Simulation summary

Formula & Symmetry & Functional & Result \\
\hline
C27H29NO6S & No. 1 & r2SCAN+rVV10 & bulk modulus 13 GPa \\
Al17Cr12 & No. 217 & r2SCAN & ⟨q_Bader⟩(Cr) -0.50 e; ⟨q_Bader⟩(Al) 0.35 e \\
FeSrF4 & No. 140 & r2SCAN+U & slope of E_g versus pressure -19.3 meV/GPa; theoretical ∂E_g/∂(ln V) 1.34 eV; theoretical rate of change of the minimum vertical gap with the natural logarithm of volume 1.41 eV; logarithmic derivative of the magnetic moment with respect to volume 0.04; bulk modulus B 69.4 GPa \\
In2ErKI6 & No. 146 & r2SCAN+rVV10 & volume 44.0 Å3/atom \\